DFT results

compound & case & theory & remark & result \\
\hline
α-cristobalite SiO$_{2}$(101) surface with a single-silanol density of 4.9 nm⁻² & reaction O-Mn(C5H5)* + H2O → O-Mn(OH)* + CpH (co-reactant's ligand exchange; following O-H* + MnCp2 → O-Mn(C5H5)* + CpH; the grafted Mn is bonded to one O and one OH of the surface), 1.63 nm² simulation cell & HSE06-D3(BJ)//r2SCAN+rVV10 & r2SCAN+rVV10 missed its lab check on barriers; a lower path may exist; the reference surface isn't in its lowest form; the reference surface relaxed to a lower form & activation barrier (from the adsorbed state) 0.76 eV; transition-state energy (relative to the separated reactants) -0.01 eV; reverse barrier (from the adsorbed products) 0.50 eV; overall barrier (largest rise from any state to a later one, desorption included) 0.97 eV \\
Ge(111), with one H on each top Ge atom & etch step (*Ge)GeH3 + *Ge-H → *Ge + *Ge + GeH4(g) (GeH4 leaving, with a neighbour's H; once the site has reacted with 2 H2), 1.25 nm² cell & HSE06-D3(BJ)//r2SCAN+rVV10 & r2SCAN+rVV10 missed its lab check on barriers & activation barrier 1.36 eV \\